{"formula": "single gas-phase pair of neutral Sr and Sb atoms", "case": "lowest electronic state found, unrestricted calculation", "xc": "scalar-relativistic r2SCAN", "expectation value of S² (1.3 Å apart)": 0.75, "expectation value of S² (1.4 Å apart)": 0.75, "expectation value of S² (1.5 Å apart)": 0.75, "expectation value of S² (1.6 Å apart)": 0.75, "expectation value of S² (1.8 Å apart)": 0.75, "expectation value of S² (2 Å apart)": 0.76}
{"formula": "an isolated pair of neutral Co and Pb atoms", "case": "lowest electronic state found, spin-unrestricted", "xc": "scalar-relativistic r2SCAN", "expectation value of S² (1.4 Å apart)": 0.90, "expectation value of S² (1.5 Å apart)": 0.82, "expectation value of S² (1.6 Å apart)": 0.75, "expectation value of S² (1.8 Å apart)": 1.14, "expectation value of S² (2 Å apart)": 1.43, "expectation value of S² (2.2 Å apart)": 1.71}
{"formula": "single gas-phase pair of neutral Zr and In atoms", "case": "lowest electronic state found, unrestricted calculation", "xc": "scalar-relativistic r2SCAN", "expectation value of S² (0.3 Å apart)": 8.76, "expectation value of S² (0.35 Å apart)": 8.76, "expectation value of S² (0.4 Å apart)": 0.76, "expectation value of S² (0.45 Å apart)": 3.76, "expectation value of S² (0.5 Å apart)": 8.77, "expectation value of S² (0.6 Å apart)": 3.78}
{"formula": "single gas-phase pair of neutral In and Xe atoms", "case": "lowest electronic state found, unrestricted calculation", "xc": "scalar-relativistic r2SCAN", "expectation value of S² (0.8 Å apart)": 3.77, "expectation value of S² (0.9 Å apart)": 0.76, "expectation value of S² (1 Å apart)": 0.77, "expectation value of S² (1.1 Å apart)": 0.76, "expectation value of S² (1.2 Å apart)": 0.76, "expectation value of S² (1.3 Å apart)": 0.76}
{"formula": "single gas-phase pair of neutral As and Sr atoms", "case": "lowest electronic state found, unrestricted calculation", "xc": "scalar-relativistic r2SCAN", "expectation value of S² (0.3 Å apart)": 0.75, "expectation value of S² (0.35 Å apart)": 0.75, "expectation value of S² (0.4 Å apart)": 1.32, "expectation value of S² (0.45 Å apart)": 0.75, "expectation value of S² (0.5 Å apart)": 0.75, "expectation value of S² (0.6 Å apart)": 3.76}
{"formula": "single gas-phase pair of neutral As and Os atoms", "case": "lowest electronic state found, unrestricted calculation", "xc": "scalar-relativistic r2SCAN", "expectation value of S² (0.35 Å apart)": 0.77, "expectation value of S² (0.4 Å apart)": 3.75, "expectation value of S² (0.45 Å apart)": 3.75, "expectation value of S² (0.5 Å apart)": 0.77, "expectation value of S² (0.6 Å apart)": 0.76, "expectation value of S² (0.7 Å apart)": 0.76}
{"formula": "an isolated pair of neutral Al and Ga atoms", "case": "lowest electronic state found, spin-unrestricted", "xc": "scalar-relativistic r2SCAN", "expectation value of S² (1.1 Å apart)": 2.02, "expectation value of S² (1.2 Å apart)": 2.02, "expectation value of S² (1.3 Å apart)": 2.02, "expectation value of S² (1.4 Å apart)": 2.02, "expectation value of S² (1.5 Å apart)": 2.03, "expectation value of S² (1.6 Å apart)": 2.03}
{"formula": "an isolated pair of neutral Al and Pd atoms", "case": "lowest electronic state found, spin-unrestricted", "xc": "scalar-relativistic r2SCAN", "expectation value of S² (0.5 Å apart)": 3.76, "expectation value of S² (0.6 Å apart)": 0.76, "expectation value of S² (0.7 Å apart)": 3.75, "expectation value of S² (0.8 Å apart)": 3.75, "expectation value of S² (0.9 Å apart)": 3.76, "expectation value of S² (1 Å apart)": 0.75}
{"formula": "single gas-phase pair of neutral Li and O atoms", "case": "lowest electronic state found, unrestricted calculation", "xc": "scalar-relativistic r2SCAN", "expectation value of S² (0.05 Å apart)": 0.75, "expectation value of S² (0.07 Å apart)": 0.75, "expectation value of S² (0.1 Å apart)": 0.75, "expectation value of S² (0.125 Å apart)": 0.75, "expectation value of S² (0.15 Å apart)": 0.75, "expectation value of S² (0.2 Å apart)": 0.75}
{"formula": "single gas-phase pair of neutral Cl and Mo atoms", "case": "lowest electronic state found, unrestricted calculation", "xc": "scalar-relativistic r2SCAN", "expectation value of S² (1.2 Å apart)": 0.75, "expectation value of S² (1.3 Å apart)": 0.75, "expectation value of S² (1.4 Å apart)": 8.76, "expectation value of S² (1.5 Å apart)": 8.76, "expectation value of S² (1.6 Å apart)": 8.76, "expectation value of S² (1.8 Å apart)": 8.76}
{"formula": "single gas-phase pair of neutral V and Ag atoms", "case": "lowest electronic state found, unrestricted calculation", "xc": "scalar-relativistic r2SCAN", "expectation value of S² (2 Å apart)": 6.03, "expectation value of S² (2.2 Å apart)": 6.04, "expectation value of S² (2.4 Å apart)": 6.06}
{"formula": "single gas-phase pair of neutral Cl and Ge atoms", "case": "lowest electronic state found, unrestricted calculation", "xc": "scalar-relativistic r2SCAN", "expectation value of S² (1.1 Å apart)": 0.76, "expectation value of S² (1.2 Å apart)": 0.76, "expectation value of S² (1.3 Å apart)": 0.76, "expectation value of S² (1.4 Å apart)": 0.76, "expectation value of S² (1.5 Å apart)": 0.76, "expectation value of S² (1.6 Å apart)": 0.76}
{"formula": "single gas-phase pair of neutral He and Li atoms", "case": "lowest electronic state found, unrestricted calculation", "xc": "scalar-relativistic r2SCAN", "expectation value of S² (2 Å apart)": 0.75, "expectation value of S² (2.2 Å apart)": 0.75, "expectation value of S² (2.4 Å apart)": 0.75, "expectation value of S² (2.6 Å apart)": 0.75, "expectation value of S² (2.8 Å apart)": 0.75, "expectation value of S² (3 Å apart)": 0.75}
{"formula": "single gas-phase pair of neutral Zn and Ta atoms", "case": "lowest electronic state found, unrestricted calculation", "xc": "scalar-relativistic r2SCAN", "expectation value of S² (0.8 Å apart)": 3.77, "expectation value of S² (0.9 Å apart)": 8.76, "expectation value of S² (1 Å apart)": 8.76, "expectation value of S² (1.1 Å apart)": 8.76, "expectation value of S² (1.2 Å apart)": 8.76, "expectation value of S² (1.3 Å apart)": 8.76}
{"formula": "an isolated pair of neutral Zn and Cd atoms", "case": "lowest electronic state found, spin-unrestricted", "xc": "scalar-relativistic r2SCAN", "remark": "the basis may hold a barely bound electron too tightly", "expectation value of S² (0.3 Å apart)": 0.00}
{"formula": "single gas-phase pair of neutral B and Br atoms", "case": "lowest electronic state found, unrestricted calculation", "xc": "scalar-relativistic r2SCAN", "expectation value of S² (0.125 Å apart)": 2.00, "expectation value of S² (0.15 Å apart)": 2.01, "expectation value of S² (0.2 Å apart)": 2.01, "expectation value of S² (0.25 Å apart)": 2.01, "expectation value of S² (0.3 Å apart)": 2.01, "expectation value of S² (0.35 Å apart)": 2.00}
{"formula": "single gas-phase pair of neutral Mn and Rh atoms", "case": "lowest electronic state found, unrestricted calculation", "xc": "scalar-relativistic r2SCAN", "expectation value of S² (0.25 Å apart)": 2.00, "expectation value of S² (0.3 Å apart)": 0.00, "expectation value of S² (0.35 Å apart)": 0.00, "expectation value of S² (0.4 Å apart)": 2.01, "expectation value of S² (0.45 Å apart)": 2.01, "expectation value of S² (0.5 Å apart)": 2.01}
{"formula": "single gas-phase pair of neutral Be and Ti atoms", "case": "lowest electronic state found, unrestricted calculation", "xc": "scalar-relativistic r2SCAN", "expectation value of S² (1.3 Å apart)": 0.00, "expectation value of S² (1.4 Å apart)": 0.00, "expectation value of S² (1.5 Å apart)": 6.14, "expectation value of S² (1.6 Å apart)": 6.19, "expectation value of S² (1.8 Å apart)": 6.26, "expectation value of S² (2 Å apart)": 6.28}
{"formula": "single gas-phase pair of neutral Ti and La atoms", "case": "lowest electronic state found, unrestricted calculation", "xc": "scalar-relativistic r2SCAN", "expectation value of S² (1.3 Å apart)": 3.76, "expectation value of S² (1.4 Å apart)": 3.76, "expectation value of S² (1.5 Å apart)": 3.77, "expectation value of S² (1.6 Å apart)": 0.76, "expectation value of S² (1.8 Å apart)": 0.77, "expectation value of S² (2 Å apart)": 0.81}
{"formula": "free pair of neutral tellurium atoms", "case": "lowest electronic state found, unrestricted calculation", "xc": "scalar-relativistic r2SCAN", "expectation value of S² (1.4 Å apart)": 2.01, "expectation value of S² (1.5 Å apart)": 2.01, "expectation value of S² (1.6 Å apart)": 2.01, "expectation value of S² (1.8 Å apart)": 2.01, "expectation value of S² (2 Å apart)": 2.01, "expectation value of S² (2.2 Å apart)": 2.01}
{"formula": "single gas-phase pair of neutral V and Kr atoms", "case": "lowest electronic state found, unrestricted calculation", "xc": "scalar-relativistic r2SCAN", "expectation value of S² (1.2 Å apart)": 3.76, "expectation value of S² (1.3 Å apart)": 3.76, "expectation value of S² (1.4 Å apart)": 8.76, "expectation value of S² (1.5 Å apart)": 8.76, "expectation value of S² (1.6 Å apart)": 8.76, "expectation value of S² (1.8 Å apart)": 8.76}
{"formula": "single gas-phase pair of neutral Sb and W atoms", "case": "lowest electronic state found, unrestricted calculation", "xc": "scalar-relativistic r2SCAN", "expectation value of S² (1.5 Å apart)": 3.79, "expectation value of S² (1.6 Å apart)": 3.78, "expectation value of S² (1.8 Å apart)": 3.79, "expectation value of S² (2 Å apart)": 3.84, "expectation value of S² (2.2 Å apart)": 4.02, "expectation value of S² (2.4 Å apart)": 4.42}
{"formula": "free pair of neutral silicon atoms", "case": "lowest electronic state found, unrestricted calculation", "xc": "scalar-relativistic r2SCAN", "expectation value of S² (0.9 Å apart)": 0.00, "expectation value of S² (1 Å apart)": 0.00, "expectation value of S² (1.1 Å apart)": 0.00, "expectation value of S² (1.2 Å apart)": 0.00, "expectation value of S² (1.3 Å apart)": 0.00, "expectation value of S² (1.4 Å apart)": 0.00}
{"formula": "an isolated pair of neutral Mn and Pt atoms", "case": "lowest electronic state found, spin-unrestricted", "xc": "scalar-relativistic r2SCAN", "expectation value of S² (1.3 Å apart)": 0.75, "expectation value of S² (1.4 Å apart)": 8.77, "expectation value of S² (1.5 Å apart)": 8.79, "expectation value of S² (1.6 Å apart)": 8.80, "expectation value of S² (1.8 Å apart)": 8.81, "expectation value of S² (2 Å apart)": 8.83}
{"formula": "an isolated pair of neutral Ge and As atoms", "case": "lowest electronic state found, spin-unrestricted", "xc": "scalar-relativistic r2SCAN", "expectation value of S² (0.6 Å apart)": 0.75, "expectation value of S² (0.7 Å apart)": 0.76, "expectation value of S² (0.8 Å apart)": 0.75, "expectation value of S² (0.9 Å apart)": 0.75, "expectation value of S² (1 Å apart)": 0.75, "expectation value of S² (1.1 Å apart)": 0.75}
{"formula": "single gas-phase pair of neutral Sr and Ag atoms", "case": "lowest electronic state found, unrestricted calculation", "xc": "scalar-relativistic r2SCAN", "expectation value of S² (1.3 Å apart)": 0.76, "expectation value of S² (1.4 Å apart)": 0.76, "expectation value of S² (1.5 Å apart)": 0.76, "expectation value of S² (1.6 Å apart)": 0.75, "expectation value of S² (1.8 Å apart)": 0.76, "expectation value of S² (2 Å apart)": 0.76}
{"formula": "single gas-phase pair of neutral I and Ir atoms", "case": "lowest electronic state found, unrestricted calculation", "xc": "scalar-relativistic r2SCAN", "expectation value of S² (0.9 Å apart)": 0.00, "expectation value of S² (1 Å apart)": 0.00, "expectation value of S² (1.1 Å apart)": 0.00, "expectation value of S² (1.2 Å apart)": 2.01, "expectation value of S² (1.3 Å apart)": 2.01, "expectation value of S² (1.4 Å apart)": 2.01}
{"formula": "an isolated pair of neutral As and Hg atoms", "case": "lowest electronic state found, spin-unrestricted", "xc": "scalar-relativistic r2SCAN", "expectation value of S² (2.4 Å apart)": 3.76, "expectation value of S² (2.6 Å apart)": 3.76, "expectation value of S² (2.8 Å apart)": 3.76}
{"formula": "single gas-phase pair of neutral H and Ga atoms", "case": "lowest electronic state found, unrestricted calculation", "xc": "scalar-relativistic r2SCAN", "expectation value of S² (0.25 Å apart)": 2.00, "expectation value of S² (0.3 Å apart)": 2.00, "expectation value of S² (0.35 Å apart)": 2.00, "expectation value of S² (0.4 Å apart)": 2.00, "expectation value of S² (0.45 Å apart)": 2.00, "expectation value of S² (0.5 Å apart)": 2.00}
{"formula": "single gas-phase pair of neutral F and Ge atoms", "case": "lowest electronic state found, unrestricted calculation", "xc": "scalar-relativistic r2SCAN", "expectation value of S² (0.45 Å apart)": 0.75, "expectation value of S² (0.5 Å apart)": 3.75, "expectation value of S² (0.6 Å apart)": 3.75, "expectation value of S² (0.7 Å apart)": 3.75, "expectation value of S² (0.8 Å apart)": 0.76, "expectation value of S² (0.9 Å apart)": 0.76}
{"formula": "free pair of neutral rubidium atoms", "case": "lowest electronic state found, unrestricted calculation", "xc": "scalar-relativistic r2SCAN", "expectation value of S² (0.7 Å apart)": 0.00, "expectation value of S² (0.8 Å apart)": 0.00, "expectation value of S² (0.9 Å apart)": 0.00, "expectation value of S² (1 Å apart)": 2.00, "expectation value of S² (1.1 Å apart)": 2.00, "expectation value of S² (1.2 Å apart)": 6.00}
{"formula": "single gas-phase pair of neutral B and Os atoms", "case": "lowest electronic state found, unrestricted calculation", "xc": "scalar-relativistic r2SCAN", "expectation value of S² (1.1 Å apart)": 0.78, "expectation value of S² (1.2 Å apart)": 0.79, "expectation value of S² (1.3 Å apart)": 0.84, "expectation value of S² (1.4 Å apart)": 0.98, "expectation value of S² (1.5 Å apart)": 3.79}